{"formula": "Ti(CH3)Cl3 adsorbed on the Si/Ti termination of Ti5Si3(0001)", "xc": "optB88-vdW//rev-vdW-DF2", "remark": "the same calculation in rev-vdW-DF2 missed its lab check on binding energies; the program warned about an electronic state; some starts fell apart, so it may be short-lived", "G_ads (harmonic), 10 Pa, 200 °C [eV]": -1.37, "G_ads (harmonic), 10 Pa, 300 °C [eV]": -1.08, "G_ads (harmonic), 10 Pa, 400 °C [eV]": -0.80}
{"formula": "HN(CH3)2 adsorbed on Al-terminated Ni2Al3(10-11)", "xc": "r2SCAN+rVV10//rev-vdW-DF2", "remark": "the same calculation in rev-vdW-DF2 missed its lab check on binding energies", "G_ads (harmonic), 10 Pa, 200 °C [eV]": -0.13, "G_ads (harmonic), 10 Pa, 300 °C [eV]": 0.12, "G_ads (harmonic), 10 Pa, 400 °C [eV]": 0.37}
{"formula": "Al(acac)Cl2 adsorbed on Al/Cu-terminated η2-CuAl(001) (axes b < c < a)", "case": "acac: acetylacetonate", "xc": "rev-vdW-DF2", "remark": "this method missed its lab check on binding energies", "G_ads (harmonic), 10 Pa, 200 °C [eV]": -0.87, "G_ads (harmonic), 10 Pa, 300 °C [eV]": -0.55, "G_ads (harmonic), 10 Pa, 400 °C [eV]": -0.24}
{"formula": "CH3CH2CH3 adsorbed on Al/Cu-terminated θ-CuAl2(101)", "xc": "optB88-vdW//rev-vdW-DF2", "remark": "the same calculation in rev-vdW-DF2 missed its lab check on binding energies", "G_ads (harmonic), 10 Pa, 200 °C [eV]": 0.71, "G_ads (harmonic), 10 Pa, 300 °C [eV]": 0.92, "G_ads (harmonic), 10 Pa, 400 °C [eV]": 1.12}
{"formula": "CH3Cl adsorbed on Al/Ru-terminated RuAl(110)", "xc": "rev-vdW-DF2", "remark": "this method missed its lab check on binding energies", "G_ads (harmonic), 10 Pa, 200 °C [eV]": 0.41, "G_ads (harmonic), 10 Pa, 300 °C [eV]": 0.62, "G_ads (harmonic), 10 Pa, 400 °C [eV]": 0.83}
{"formula": "Al(CH3)2Cl adsorbed on Al-terminated NiAl(100)", "xc": "rev-vdW-DF2", "remark": "this method missed its lab check on binding energies", "G_ads (harmonic), 10 Pa, 200 °C [eV]": -0.61, "G_ads (harmonic), 10 Pa, 300 °C [eV]": -0.34, "G_ads (harmonic), 10 Pa, 400 °C [eV]": -0.06}
{"formula": "CO adsorbed on Al-terminated D023-ZrAl3(110)", "xc": "optB88-vdW//rev-vdW-DF2", "remark": "the same calculation in rev-vdW-DF2 missed its lab check on binding energies", "G_ads (harmonic), 10 Pa, 200 °C [eV]": 0.10, "G_ads (harmonic), 10 Pa, 300 °C [eV]": 0.33, "G_ads (harmonic), 10 Pa, 400 °C [eV]": 0.55}
{"formula": "cyclo-CH2CH2CH2CHCH adsorption structure on Rh(100)", "xc": "optB88-vdW//rev-vdW-DF2", "remark": "the same calculation in rev-vdW-DF2 missed its lab check on binding energies", "G_ads (harmonic), 10 Pa, 200 °C [eV]": -0.25, "G_ads (harmonic), 10 Pa, 300 °C [eV]": 0.02, "G_ads (harmonic), 10 Pa, 400 °C [eV]": 0.28}